DFT results

formula; system; functional; remark; ⁷¹Ga NMR quadrupolar coupling parameter C_Q [MHz]
amorphous InGaZnO4 with a low mass density of 5.53 g cm⁻³; Ga atom (bonded to 5 O at 1.81 to 2.28 Å), non-defective cell, melt-quench realization 7; r2SCAN with semicore states; "such values missed their lab check; a learned potential made the glass"; -18.1